Q: What does TASK give for an N vacancy near the interface of SiO2 on Si3N4 (model 2) (a-SiO2 side, 0.4 Å from interface 2, site with 3 Si nearest neighbors) (remark: one site in one model; a metastable level in HSE06; the defect moves or rebonds away from this site; the same calculation in HSE06 missed its lab check)?
A: The (0/-1) charge transition level above the a-Si3N4 VBM is 1.38 eV.